Calculated properties

* monoclinic ScInAl2N4 (P2/m): WC (remark: doubtful) average electron effective mass 0.56 mₑ
* orthorhombic MgGa2O4 (Cmcm), at the lattice parameters of MgAl2O4: hybrid DFT (HSE06) computed minimum direct band gap 6.016 eV
* Ba3FeBi2O9 (P-3m1): PBEsol+DMFT computed energy band gap 0.0 eV
* orthorhombic Sr2Au2ZnSi5 (Amm2), -1% strain applied along the [100] axis: DFT (r2SCAN) DOS near E_F (about ±0.2 eV) 0.349 states/eV per atom, E_strained − E_unstrained 0.516 meV atom⁻¹, uniaxial stress (tension positive) -0.713 GPa
* InGa2Ge (P4/mmm): DFT-PBEsol computed energy band gap 0.0 eV
* Ca3BeN2O (P4/mmm), on the lattice of Sr3BeN2O: hybrid DFT (HSE06) computed energy band gap 1.7 eV
* cubic Ag3SO4F (P-43m): HISS stiffness matrix element C44 11.35 GPa, isotropic Poisson ratio (VRH) 0.434, longitudinal acoustic velocity (polycrystalline average) 3.639 km s⁻¹, polycrystalline transverse sound velocity 1.245 km s⁻¹, Debye characteristic temperature from elastic data 174.5 K
* HfZrO4 (Pc): DFT-PBEsol ΔE_f -3.5 eV atom⁻¹
* monoclinic Mg5CdTe6 (Pm): DFT (r2SCAN) mean atomic volume 34 Å^3/atom
* monoclinic Nb5W (C2/m): DFT-PBEsol DOS near E_F (about ±0.4 eV) 1.185 states/eV per atom, VRH shear modulus G 34.26 GPa, Young's modulus E in the Hill approximation 97.23 GPa, largest normal-mode wavenumber at the simulation cell's Brillouin-zone center 222.1 1/cm, isotropic Poisson ratio (VRH) 0.419, longitudinal acoustic velocity (polycrystalline average) 4.840 km s⁻¹
* monoclinic InAlPSb (P2_1/m): hybrid DFT (HSE06) B_0 62 GPa
* orthorhombic NbNi2 (Immm): PET-OMat-S (machine-learned potential) lowest zone-center optical phonon frequency (negative if imaginary) 172.7 1/cm
* hexagonal PdAlO2 (P6_3/mmc): DFT-PBEsol lowest zone-center optical phonon frequency (negative if imaginary) 83.88 1/cm, e-ph resistivity at 300 K (I ∥ ab) 2.351 uOhm cm, phonon-limited resistivity along the c axis at 300 K 51.52 uOhm cm, e-ph coupling constant 0.058, average distance an electron travels between collisions at 300 K 67.63 nm
* antiperovskite Ti3AlC, biaxially strained by +1.2% in the (001) plane: mBEEF DOS near E_F (about ±0.2 eV) 0.592 states/eV per atom, E_strained − E_unstrained 4.255 meV atom⁻¹, average in-plane normal stress (+ tensile, − compressive) 3.975 GPa
* cubic CaMg (Pm-3m): HSE12s computed energy band gap 0.0 eV
* MgSc2Zn (Fm-3m): DFT-PBEsol mean atomic volume 20 Å^3/atom
* AgCuZnSiSe4 (I-4): DFT-PBEsol (remark: without LO-TO splitting) highest optical phonon frequency at Γ 392 1/cm
* cubic NaSrP (F-43m): DFT (r2SCAN) (remark: doubtful) hole effective mass (harmonic mean over directions) 1.355 mₑ
* cubic Ba2SrCa (F-43m): AM05+SOC computed energy band gap 0.0 eV
* BSi2As (I-42d), -0.75% biaxial strain in the (001) plane: SOGGA mean atomic volume 16 Å^3/atom
* tetragonal Hf4CoP (I422): DFT (r2SCAN) ΔE_f -0.6 eV atom⁻¹
* tetragonal LaScRu (P4/nmm): rSCAN mean atomic volume 23 Å^3/atom
* rhombohedral CuGePSe (R3m), at the lattice parameters of CuGePS: SevenNet-0 (machine-learned potential) (remark: without LO-TO splitting) highest optical phonon frequency at Γ 318 1/cm
* GaBP2 (R3m), +2% biaxial strain in the (0001) plane: hybrid DFT (HSE06) computed minimum direct band gap 1.878 eV
* trigonal Fe7Al2 (P-3m1), at 3 gigapascals: hybrid DFT (HSE06) mean atomic volume 12 Å^3/atom
* ZrV2C (Cmcm): hybrid DFT (HSE06) lowest zone-center optical phonon frequency (negative if imaginary) 146.4 1/cm
* monoclinic Ca2Cd3Se4Te (Cm): hybrid DFT (HSE06) lattice parameter along the a axis 13.11 Å, length of lattice vector b 5.891 Å, lattice constant c 9.262 Å, density 5.606 g/cc, mean NN distance 2.823 Å, angle between the a and c axes of the conventional cell 134.5 °
* tetragonal TaAgCu2 (P4/mmm): HISS+SOC DOS near E_F (about ±0.2 eV) 0.527 states/eV per atom, mean carrier speed at the Fermi energy 5.217 10⁵ m/s
* MgZrSe2 (P63/mmc): DFT-PBEsol ΔE_f -1.3 eV atom⁻¹
* orthorhombic In3PAs2 (Imm2): DFT (r2SCAN) hole effective mass (harmonic mean over directions) 0.078 mₑ, VRH shear modulus G 30.86 GPa, Young's modulus E in the Hill approximation 79.22 GPa, isotropic Poisson ratio (VRH) 0.283, Vickers hardness (empirical model) 4.660 GPa
* tetragonal Fe2Co (I4/mmm), at 12 gigapascals: DFT (r2SCAN) lowest zone-center optical phonon frequency (negative if imaginary) 268.6 1/cm
* tetragonal K2Mg2SbBi (P4mm): r2SCAN+rVV10 average electron effective mass 0.13 mₑ